| compound | system | method | remark | result |
|---|---|---|---|---|
| HF-promoted Si–N hydrolysis of the silicon nitride model cluster Si(NH<sub>2</sub>)<sub>3</sub>-NHSiH<sub>3</sub> in water | associative pathway, 3 additional explicit waters, etchant concentration 1 mol/L | PBE0-D3(BJ)/SMD//B3LYP-D4 | this method missed its lab check; in ωB97M-V/SMD it lies below a neighboring minimum, so is no barrier from that side | Gibbs free energy of TS2 (2 H transfers) relative to the separated reactants at 25 °C 9.6 kJ mol⁻¹ |
| solid Zr(thd)3(NO3) | molecular crystal, space group P-1, 2 formula units per primitive cell, hypothetical packing copied from the Hf analogue, an ordered model of a disordered crystal | PBE0-D4//rev-vdW-DF2 | the same calculation in rev-vdW-DF2 missed its lab check on differences between like compounds | ΔE<sub>sub</sub> (static, no vibrations) 139.3 kJ mol⁻¹; enthalpy of sublimation at 298 K, estimated as the static sublimation energy minus 2RT 134.4 kJ mol⁻¹; D4 dispersion correction to the static sublimation energy 167.3 kJ mol⁻¹ |
| 4H-SiC | F–B complex (F<sub>i</sub>–B<sub>C</sub>), ground-state configuration in each charge state | HSE06 | not checked against measurements | ε(+2/+1) − E<sub>VBM</sub> at ΔV/V = -1.5% (hydrostatic) 0.416 eV; ε(+2/+1) − E<sub>VBM</sub> at ΔV/V = +1.5% (hydrostatic) 0.404 eV; Fermi level above E<sub>V</sub> at which the stable charge state changes between +2 and +1, for the lowest-energy defect orientation at -1% strain under uniaxial stress along [100] 0.257 eV; Fermi level above E<sub>V</sub> at which the stable charge state changes between +2 and +1, for the lowest-energy defect orientation at +1% strain under uniaxial stress along [100] 0.457 eV |
| an isolated pair of neutral Sb and Pt atoms | lowest electronic state found, relative to the separate atoms | scalar-relativistic PBE0 | not checked against measurements; lacks spin-orbit coupling, which matters here | energy relative to the separated atoms at R = 2 Å -0.863 eV; energy relative to the separated atoms at R = 2.2 Å -2.730 eV |